Calculated properties

crystal; space group; case; method; remark; result
monoclinic hafnium oxide; -; complex formed by a carbon substitutional on oxygen and a titanium substitutional on hafnium (C_O–Ti_Hf), charge -1, spin 1/2, on the O site with 4 Hf at a mean 2.20 Å, about C1 symmetry, nucleus: O with 3 Hf at 2.04 to 2.15 Å, 2.93 Å from the atom with the most spin; r²SCAN on HSE06 geometries; this charge is never the stable one; "¹⁷O NQCC -0.61 MHz; Voronoi spin population of the atom 0.028 electrons"
hexagonal lanthanum oxide; -; complex formed by a zirconium substitutional on lanthanum and a native oxygen interstitial (Zr_La–Oᵢ), charge +2, spin 1/2, about C1 symmetry, nucleus: O with 1 O at 1.33 Å, 1 Zr at 2.33 Å and 3 La at 2.57 to 2.97 Å, part of the defect and with the most spin; DD-PBE0 on HSE06 geometries; the sign means little, as η is near 1; ¹⁷O NQCC 14.4 MHz
α-alumina; -; complex formed by a nitrogen substitutional on oxygen and a zinc substitutional on aluminum (N_O–Zn_Al), charge 0, spin 1, about C1 symmetry, nucleus: O with 4 Al at 1.86 to 1.99 Å, 2.61 Å from the atom with the most spin; r²SCAN on HSE06 geometries; -; "¹⁷O NQCC 1.88 MHz; Voronoi spin population of the atom 0.051 electrons"
ordered Hf₀.₅Zr₀.₅O₂; Pc; complex formed by an aluminum substitutional on hafnium and a titanium substitutional on hafnium (Al_Hf–Ti_Hf), polar orthorhombic phase, Hf and Zr in alternate (001) planes, charge -2, spin 1/2, about C1 symmetry, nucleus: O with 1 Ti at 1.98 Å and 2 Zr at 2.04 to 2.16 Å, 1.98 Å from the atom with the most spin; r²SCAN on HSE06 geometries; -; "¹⁷O NQCC 1.41 MHz; Voronoi spin population of the atom -0.005 electrons"
β-gallium oxide; C2/m; complex formed by a carbon substitutional on oxygen and a magnesium substitutional on gallium (C_O–Mg_Ga), charge +2, spin 1/2, on the O site with 3 Ga at a mean 1.91 Å and the Ga site with 6 O at a mean 2.00 Å, about C1 symmetry, nucleus: O with 1 C at 1.40 Å and 2 Ga at 1.95 to 2.05 Å, 1.4 Å from the atom with the most spin; r²SCAN on HSE06 geometries; -; "¹⁷O NQCC 8.18 MHz; Voronoi spin population of the atom 0.092 electrons"
rutile titanium dioxide; P4₂/mnm; tungsten substitutional on titanium (W_Ti), charge 0, spin 1, about Cs symmetry, nucleus: O with 2 Ti at 1.95 to 2.00 Å and 1 W at 1.99 Å, 4.6 Å from the atom with the most spin, mean of 2 alike; DD-PBE0 on HSE06 geometries; the sign means little, as η is near 1; ¹⁷O NQCC 1.73 MHz
wurtzite zinc oxide; -; ruthenium substitutional on zinc (Ru_Zn), charge 0, spin 2, about Cs symmetry, nucleus: O with 4 Zn at 1.97 to 1.98 Å, 3.59 Å from the atom with the most spin; r²SCAN on HSE06 geometries; -; "¹⁷O NQCC -0.27 MHz; Voronoi spin population of the atom 0.005 electrons"
monoclinic ZrO2; P21/c; Y on Zr's site next to interstitial H, charge +1, spin 1/2, about C1 symmetry, nucleus: O with 2 Zr at 2.03 to 2.10 Å and 1 Y at 2.16 Å, 2.74 Å from the atom with the most spin; DD-PBE0 on HSE06 geometries; "a lower, rearranged state exists; the sign means little, as η is near 1"; ¹⁷O NQCC 1.14 MHz